vacuum-separated HfO₂ (101) slab containing 5 cation planes and constructed from the tetragonal structure (space group P42/nmc), Miller indices referred to a 3.6 × 3.6 × 5.2 Å cell, NH substituted for O, 4 per 45 Å² surface cell on each side / r2SCAN+rVV10 (remark: not checked against measurements) / energy of the parent bulk crystal relative to the bulk monoclinic (P21/c) phase: 127.8 meV per cation
vacuum-separated Hf₀.₅Zr₀.₅O₂ (112) slab containing 8 cation planes and constructed from the tetragonal structure (space group P42/nmc), Miller indices referred to a 3.6 × 3.6 × 5.2 Å cell, alternating Hf and Zr planes, 5 H₂O adsorbed per 37 Å² cell on each surface / one-shot HSE06 on r2SCAN+rVV10 orbitals and geometries (remark: not checked against measurements) / energy of the parent bulk crystal relative to the bulk monoclinic (P21/c) phase: 125.9 meV per cation
a free-standing (101) film of 3 cation layers cut from tetragonal (P42/nmc) ZrO2, indexed on a 3.6 × 3.6 × 5.2 Å cell, with 4 × (O replaced by 2 F) on each face per 45 Å² cell / one-shot HSE06 on r2SCAN+rVV10 orbitals and geometries (remark: not checked against measurements) / energy of the parent bulk crystal relative to the bulk monoclinic (P21/c) phase: 96.6 meV per cation